Relaxed structures from a DFT study of AlHCl adsorbed on Al-terminated Ni2Al3(10-11)

They can include metastable forms and reference structures, such as a clean host or a free molecule. Learned potentials proposed many of the starting structures, and made any amorphous part.

A slab (Al61ClHNi30), relaxed in rev-vdW-DF2 with the first 50 atoms held:
93
Lattice="11.7163 0 0 -5.5533 10.3166 0 0 0 25" pbc="T T F"
Al 5.361 1.13 6
Al 1.908 3.193 6
Al -1.546 5.256 6
Al 6.716 7.32 6
Al 3.262 9.383 6
Al 2.685 0.572 6.107
Al 8.154 1.882 6.054
Al -0.769 2.635 6.107
Al 4.7 3.946 6.054
Al 7.493 4.698 6.107
Al 1.246 6.009 6.054
Al 4.039 6.762 6.107
Al -2.208 8.072 6.054
Al 0.585 8.825 6.107
Al 6.055 10.136 6.054
Ni 9.837 0.777 7.418
Ni 6.383 2.841 7.418
Ni 2.929 4.904 7.418
Ni -0.524 6.967 7.418
Ni -3.978 9.031 7.418
Ni 7.162 0.221 7.528
Ni 3.708 2.284 7.528
Ni 0.254 4.348 7.528
Ni -3.2 6.411 7.528
Ni 5.063 8.474 7.528
Al 2.598 0.427 8.839
Al -0.856 2.49 8.839
Al 7.407 4.553 8.839
Al 3.953 6.617 8.839
Al 0.499 8.68 8.839
Al 5.391 1.179 8.892
Al 8.184 1.932 8.946
Al 1.937 3.243 8.892
Al 4.73 3.995 8.946
Al -1.517 5.306 8.892
Al 1.276 6.059 8.946
Al 6.746 7.369 8.892
Al -2.178 8.122 8.946
Al 3.292 9.433 8.892
Al 6.085 10.185 8.946
Ni 7.074 0.074 10.257
Ni 3.62 2.138 10.257
Ni 0.166 4.201 10.257
Ni -3.287 6.264 10.257
Ni 4.975 8.328 10.257
Ni 0.945 1.582 10.366
Ni 9.207 3.645 10.366
Ni 5.753 5.708 10.366
Ni 2.299 7.771 10.366
Ni -1.155 9.835 10.366
Al 4.663 3.855 11.64
Al 1.192 5.924 11.641
Al -2.256 7.984 11.641
Al 5.993 10.06 11.64
Al 2.605 0.441 11.7
Al 8.096 1.785 11.668
Al -0.841 2.507 11.709
Al 7.414 4.575 11.709
Al 3.962 6.629 11.699
Al 0.527 8.727 11.743
Al 5.405 1.218 11.793
Al 1.968 3.283 11.766
Al -1.496 5.341 11.765
Al 6.766 7.416 11.766
Al 3.319 9.463 11.793
Ni 9.877 0.877 13.249
Ni 0.857 1.399 13.188
Ni 6.452 2.923 13.249
Ni 9.105 3.474 13.185
Ni 5.634 5.545 13.188
Ni 2.183 7.586 13.165
Ni -1.263 9.644 13.165
Ni 2.99 4.978 13.27
Ni -0.487 7.029 13.259
Ni -3.942 9.119 13.27
Al 2.753 0.636 14.446
Al 4.563 3.655 14.41
Al 1.097 5.74 14.421
Al 4.064 6.853 14.446
Al -2.373 7.814 14.422
Al 5.863 9.877 14.41
Al 5.385 1.084 14.522
Al -0.725 2.681 14.47
Al 1.906 3.17 14.462
Al 7.513 4.759 14.47
Al -1.561 5.232 14.474
Al 6.697 7.307 14.463
Al 0.559 8.782 14.548
Al 3.209 9.383 14.523
Al 8.09 1.775 14.577
H 8.009 1.639 16.296
Al 7.086 0.099 16.388
Cl 1.379 10.187 18.5

A slab (Al61ClHNi30), relaxed in rev-vdW-DF2 with the first 50 atoms held:
93
Lattice="11.7163 0 0 -5.5533 10.3166 0 0 0 25" pbc="T T F"
Al 5.361 1.13 6
Al 1.908 3.193 6
Al -1.546 5.256 6
Al 6.716 7.32 6
Al 3.262 9.383 6
Al 2.685 0.572 6.107
Al 8.154 1.882 6.054
Al -0.769 2.635 6.107
Al 4.7 3.946 6.054
Al 7.493 4.698 6.107
Al 1.246 6.009 6.054
Al 4.039 6.762 6.107
Al -2.208 8.072 6.054
Al 0.585 8.825 6.107
Al 6.055 10.136 6.054
Ni 9.837 0.777 7.418
Ni 6.383 2.841 7.418
Ni 2.929 4.904 7.418
Ni -0.524 6.967 7.418
Ni -3.978 9.031 7.418
Ni 7.162 0.221 7.528
Ni 3.708 2.284 7.528
Ni 0.254 4.348 7.528
Ni -3.2 6.411 7.528
Ni 5.063 8.474 7.528
Al 2.598 0.427 8.839
Al -0.856 2.49 8.839
Al 7.407 4.553 8.839
Al 3.953 6.617 8.839
Al 0.499 8.68 8.839
Al 5.391 1.179 8.892
Al 8.184 1.932 8.946
Al 1.937 3.243 8.892
Al 4.73 3.995 8.946
Al -1.517 5.306 8.892
Al 1.276 6.059 8.946
Al 6.746 7.369 8.892
Al -2.178 8.122 8.946
Al 3.292 9.433 8.892
Al 6.085 10.185 8.946
Ni 7.074 0.074 10.257
Ni 3.62 2.138 10.257
Ni 0.166 4.201 10.257
Ni -3.287 6.264 10.257
Ni 4.975 8.328 10.257
Ni 0.945 1.582 10.366
Ni 9.207 3.645 10.366
Ni 5.753 5.708 10.366
Ni 2.299 7.771 10.366
Ni -1.155 9.835 10.366
Al 4.675 3.863 11.641
Al 1.197 5.925 11.649
Al -2.258 7.99 11.649
Al 5.994 10.074 11.641
Al 2.603 0.451 11.705
Al 8.091 1.777 11.658
Al 3.972 6.633 11.705
Al 0.52 8.715 11.728
Al 5.402 1.224 11.761
Al -0.813 2.539 11.756
Al 1.989 3.285 11.759
Al 7.429 4.614 11.756
Al -1.496 5.341 11.77
Al 6.758 7.435 11.759
Al 3.326 9.463 11.761
Ni 9.093 3.453 13.076
Ni 9.859 0.864 13.246
Ni 0.829 1.403 13.235
Ni 6.448 2.901 13.246
Ni 5.65 5.522 13.235
Ni 2.19 7.588 13.203
Ni -1.265 9.652 13.203
Ni 3.01 5 13.253
Ni -0.477 7.046 13.273
Ni -3.932 9.147 13.254
Al 2.763 0.693 14.444
Al 5.442 1.074 14.448
Al 1.853 3.217 14.447
Al 4.531 3.619 14.402
Al 1.094 5.735 14.422
Al 4.108 6.888 14.444
Al 6.762 7.284 14.448
Al -2.377 7.808 14.422
Al 3.174 9.429 14.448
Al 5.846 9.833 14.402
Al -1.577 5.204 14.468
Al 0.59 8.833 14.51
Al 8.085 1.768 14.596
Al -0.796 2.633 14.597
Al 7.503 4.674 14.597
H 8.335 2.191 16.256
Al 9.227 3.686 16.479
Cl 9.347 3.904 18.6

A slab (Al61ClHNi30), relaxed in rev-vdW-DF2 with the first 50 atoms held:
93
Lattice="11.7163 0 0 -5.5533 10.3166 0 0 0 25" pbc="T T F"
Al 5.361 1.13 6
Al 1.908 3.193 6
Al -1.546 5.256 6
Al 6.716 7.32 6
Al 3.262 9.383 6
Al 2.685 0.572 6.107
Al 8.154 1.882 6.054
Al -0.769 2.635 6.107
Al 4.7 3.946 6.054
Al 7.493 4.698 6.107
Al 1.246 6.009 6.054
Al 4.039 6.762 6.107
Al -2.208 8.072 6.054
Al 0.585 8.825 6.107
Al 6.055 10.136 6.054
Ni 9.837 0.777 7.418
Ni 6.383 2.841 7.418
Ni 2.929 4.904 7.418
Ni -0.524 6.967 7.418
Ni -3.978 9.031 7.418
Ni 7.162 0.221 7.528
Ni 3.708 2.284 7.528
Ni 0.254 4.348 7.528
Ni -3.2 6.411 7.528
Ni 5.063 8.474 7.528
Al 2.598 0.427 8.839
Al -0.856 2.49 8.839
Al 7.407 4.553 8.839
Al 3.953 6.617 8.839
Al 0.499 8.68 8.839
Al 5.391 1.179 8.892
Al 8.184 1.932 8.946
Al 1.937 3.243 8.892
Al 4.73 3.995 8.946
Al -1.517 5.306 8.892
Al 1.276 6.059 8.946
Al 6.746 7.369 8.892
Al -2.178 8.122 8.946
Al 3.292 9.433 8.892
Al 6.085 10.185 8.946
Ni 7.074 0.074 10.257
Ni 3.62 2.138 10.257
Ni 0.166 4.201 10.257
Ni -3.287 6.264 10.257
Ni 4.975 8.328 10.257
Ni 0.945 1.582 10.366
Ni 9.207 3.645 10.366
Ni 5.753 5.708 10.366
Ni 2.299 7.771 10.366
Ni -1.155 9.835 10.366
Al 8.098 1.798 11.638
Al 4.652 3.857 11.638
Al 1.181 5.933 11.641
Al 6.018 10.042 11.641
Al 2.603 0.445 11.703
Al -0.848 2.501 11.697
Al 7.435 4.601 11.744
Al 3.959 6.629 11.698
Al -2.269 7.97 11.672
Al 0.512 8.693 11.704
Al 5.41 1.211 11.761
Al 1.959 3.288 11.767
Al -1.493 5.332 11.813
Al 6.758 7.402 11.813
Al 3.321 9.473 11.767
Ni 0.823 1.417 13.189
Ni 6.412 2.889 13.239
Ni 9.089 3.463 13.168
Ni 5.649 5.518 13.169
Ni 2.211 7.586 13.19
Ni -1.256 9.666 13.162
Ni 9.902 0.855 13.27
Ni 2.966 4.998 13.27
Ni -0.492 7.072 13.26
Ni -3.903 9.11 13.259
Al 8.002 1.611 14.416
Al -0.744 2.741 14.444
Al 4.532 3.681 14.416
Al 1.042 5.741 14.405
Al 4.119 6.833 14.445
Al 5.916 9.831 14.406
Al 2.708 0.64 14.455
Al 5.344 1.099 14.468
Al 1.886 3.185 14.464
Al 0.633 8.877 14.456
Al 3.264 9.361 14.464
Al 7.435 4.601 14.557
Al -1.635 5.278 14.566
Al 6.773 7.254 14.565
Al -2.258 7.992 14.598
Al 8.373 6.185 16.483
Cl -2.116 8.248 16.909
H 8.125 5.761 17.998

A slab (Al61ClHNi30), relaxed in rev-vdW-DF2 with the first 50 atoms held:
93
Lattice="11.7163 0 0 -5.5533 10.3166 0 0 0 25" pbc="T T F"
Al 5.361 1.13 6
Al 1.908 3.193 6
Al -1.546 5.256 6
Al 6.716 7.32 6
Al 3.262 9.383 6
Al 2.685 0.572 6.107
Al 8.154 1.882 6.054
Al -0.769 2.635 6.107
Al 4.7 3.946 6.054
Al 7.493 4.698 6.107
Al 1.246 6.009 6.054
Al 4.039 6.762 6.107
Al -2.208 8.072 6.054
Al 0.585 8.825 6.107
Al 6.055 10.136 6.054
Ni 9.837 0.777 7.418
Ni 6.383 2.841 7.418
Ni 2.929 4.904 7.418
Ni -0.524 6.967 7.418
Ni -3.978 9.031 7.418
Ni 7.162 0.221 7.528
Ni 3.708 2.284 7.528
Ni 0.254 4.348 7.528
Ni -3.2 6.411 7.528
Ni 5.063 8.474 7.528
Al 2.598 0.427 8.839
Al -0.856 2.49 8.839
Al 7.407 4.553 8.839
Al 3.953 6.617 8.839
Al 0.499 8.68 8.839
Al 5.391 1.179 8.892
Al 8.184 1.932 8.946
Al 1.937 3.243 8.892
Al 4.73 3.995 8.946
Al -1.517 5.306 8.892
Al 1.276 6.059 8.946
Al 6.746 7.369 8.892
Al -2.178 8.122 8.946
Al 3.292 9.433 8.892
Al 6.085 10.185 8.946
Ni 7.074 0.074 10.257
Ni 3.62 2.138 10.257
Ni 0.166 4.201 10.257
Ni -3.287 6.264 10.257
Ni 4.975 8.328 10.257
Ni 0.945 1.582 10.366
Ni 9.207 3.645 10.366
Ni 5.753 5.708 10.366
Ni 2.299 7.771 10.366
Ni -1.155 9.835 10.366
Al 4.655 3.856 11.637
Al 1.195 5.927 11.644
Al -2.259 7.985 11.628
Al 5.999 10.054 11.647
Al 2.61 0.447 11.701
Al 8.094 1.782 11.694
Al -0.847 2.501 11.71
Al 7.415 4.57 11.696
Al 3.964 6.632 11.706
Al 5.413 1.224 11.768
Al 1.963 3.286 11.758
Al -1.496 5.341 11.762
Al 6.771 7.411 11.763
Al 0.529 8.733 11.757
Al 3.324 9.478 11.771
Ni 0.859 1.408 13.179
Ni 6.447 2.928 13.227
Ni 9.105 3.477 13.19
Ni 5.641 5.528 13.182
Ni -0.489 7.027 13.249
Ni 2.191 7.605 13.2
Ni -1.269 9.64 13.158
Ni 9.87 0.86 13.266
Ni 2.987 4.967 13.257
Ni -3.939 9.12 13.256
Al 4.57 3.656 14.416
Al 1.108 5.752 14.426
Al -2.391 7.788 14.402
Al 5.912 9.926 14.434
Al 2.754 0.621 14.458
Al 5.399 1.086 14.476
Al -0.73 2.67 14.473
Al 1.914 3.166 14.456
Al 7.527 4.783 14.45
Al -1.544 5.225 14.464
Al 4.054 6.79 14.459
Al 6.662 7.331 14.464
Al 3.288 9.358 14.541
Al 8.076 1.79 14.601
Al 0.506 8.752 14.586
H 3.057 9.443 16.268
Al 7.127 0.064 16.378
Cl 6.749 0.292 18.464

A slab (Al61ClHNi30), relaxed in rev-vdW-DF2 with the first 50 atoms held:
93
Lattice="11.7163 0 0 -5.5533 10.3166 0 0 0 25" pbc="T T F"
Al 5.361 1.13 6
Al 1.908 3.193 6
Al -1.546 5.256 6
Al 6.716 7.32 6
Al 3.262 9.383 6
Al 2.685 0.572 6.107
Al 8.154 1.882 6.054
Al -0.769 2.635 6.107
Al 4.7 3.946 6.054
Al 7.493 4.698 6.107
Al 1.246 6.009 6.054
Al 4.039 6.762 6.107
Al -2.208 8.072 6.054
Al 0.585 8.825 6.107
Al 6.055 10.136 6.054
Ni 9.837 0.777 7.418
Ni 6.383 2.841 7.418
Ni 2.929 4.904 7.418
Ni -0.524 6.967 7.418
Ni -3.978 9.031 7.418
Ni 7.162 0.221 7.528
Ni 3.708 2.284 7.528
Ni 0.254 4.348 7.528
Ni -3.2 6.411 7.528
Ni 5.063 8.474 7.528
Al 2.598 0.427 8.839
Al -0.856 2.49 8.839
Al 7.407 4.553 8.839
Al 3.953 6.617 8.839
Al 0.499 8.68 8.839
Al 5.391 1.179 8.892
Al 8.184 1.932 8.946
Al 1.937 3.243 8.892
Al 4.73 3.995 8.946
Al -1.517 5.306 8.892
Al 1.276 6.059 8.946
Al 6.746 7.369 8.892
Al -2.178 8.122 8.946
Al 3.292 9.433 8.892
Al 6.085 10.185 8.946
Ni 7.074 0.074 10.257
Ni 3.62 2.138 10.257
Ni 0.166 4.201 10.257
Ni -3.287 6.264 10.257
Ni 4.975 8.328 10.257
Ni 0.945 1.582 10.366
Ni 9.207 3.645 10.366
Ni 5.753 5.708 10.366
Ni 2.299 7.771 10.366
Ni -1.155 9.835 10.366
Al 8.125 1.786 11.647
Al 4.658 3.861 11.641
Al 1.193 5.936 11.635
Al -2.271 7.997 11.642
Al 2.597 0.461 11.733
Al 5.431 1.225 11.741
Al 1.97 3.3 11.739
Al 7.424 4.59 11.716
Al -1.499 5.362 11.749
Al 3.963 6.636 11.699
Al 0.52 8.717 11.722
Al 6.011 10.057 11.668
Al -0.814 2.516 11.756
Al 6.769 7.411 11.756
Al 3.323 9.474 11.756
Ni 6.448 2.912 13.239
Ni 9.092 3.489 13.162
Ni 5.635 5.502 13.206
Ni -0.487 7.061 13.235
Ni 2.173 7.57 13.216
Ni -1.262 9.669 13.194
Ni 9.903 0.849 13.264
Ni 2.994 5.014 13.257
Ni -3.939 9.105 13.251
Ni 0.808 1.336 13.364
Al 5.422 1.095 14.421
Al 8.052 1.678 14.444
Al 1.919 3.193 14.41
Al 4.526 3.619 14.406
Al -1.625 5.304 14.442
Al 1.024 5.679 14.388
Al 4.14 6.926 14.42
Al 6.796 7.226 14.442
Al -2.343 7.864 14.429
Al 3.151 9.413 14.441
Al 2.769 0.584 14.546
Al 7.5 4.696 14.495
Al 0.578 8.841 14.497
Al 5.806 9.69 14.487
Al -0.811 2.799 14.55
Al 0.461 1.349 16.194
H 5.927 10.101 16.192
Cl 2.491 0.451 16.944
